First-principles data

* LaAlAs2 [P21/c]: r2SCAN+rVV10 formation energy -1.1 eV per atom
* Rb4Ho4TcGe [P-1, triclinic]: DFT-r2SCAN volume 69 Å³ per atom
* ScSbS3 [R-3, rhombohedral]: r2SCAN+rVV10 formation energy -1.2 eV per atom
* Nb5CuB3 [Cmcm, orthorhombic]: DFT-r2SCAN volume 13 Å³ per atom
* NaGaAl2As2Se2 [P-4m2, tetragonal]: DFT-r2SCAN volume 25 Å³ per atom
* Be2CO4 [I-42d]: DFT-r2SCAN magnetic moment 0.0 μB per atom
* YNbPd2Se5 [Pmm2, orthorhombic]: r2SCAN+rVV10 volume 22 Å³ per atom
* LaCo9Si4 [I4/mcm]: DFT-r2SCAN bulk modulus 191 GPa
* BaAl2TeO6 [P4mm, tetragonal]: DFT-r2SCAN magnetic moment 0.0 μB per atom
* NiGaS2 [I212121]: r2SCAN+rVV10 volume 18 Å³ per atom
* Mn3Zn [P4/mmm, tetragonal]: DFT-r2SCAN largest atomic moment 3.81 μB, magnetisation 0.78 T, size of the spin polarisation at Fermi level 34 %, lead of parallel spins over the best other order -115 meV per magnetic atom
* Rh4SbTe3 [P63/mmc, hexagonal]: r2SCAN, Reuss's bound at 300 K Reuss bulk modulus at 300 K by r2SCAN 130.6 GPa